- GaAs, Si–vacancy complex (Si_{Ga}–Vac_{As}), charge +1, spin 1/2, about Cs symmetry, nucleus: As with 1 Si at 2.39 Å and 3 Ga at 2.49 Å, 2.39 Å from the atom with the most spin: PBEsol on HSE06 geometries (remark: this charge is never the stable one; the isotropic part lacks core polarization; in a test radical the isotropic part was over 25% off the all-electron value) isotropic ⁷⁵As hyperfine coupling a 44.7 MHz, axial ⁷⁵As hyperfine coupling b (A∥ = a + 2b) 15.4 MHz
- 4H-SiC, As–Be complex (As_{Si}–Be_{Si}), 4H polytype, charge 0, spin 1/2, on the hexagonal site of Si and the quasi-cubic site of Si, about C1 symmetry, nucleus: As with 4 C at 1.89 to 1.94 Å, part of the defect, 4.51 Å from the atom with the most spin: DD-PBE0 on HSE06 geometries (remark: the isotropic part lacks core polarization) isotropic ⁷⁵As hyperfine coupling a 0.35 MHz, axial ⁷⁵As hyperfine coupling b (A∥ = a + 2b) 1.33 MHz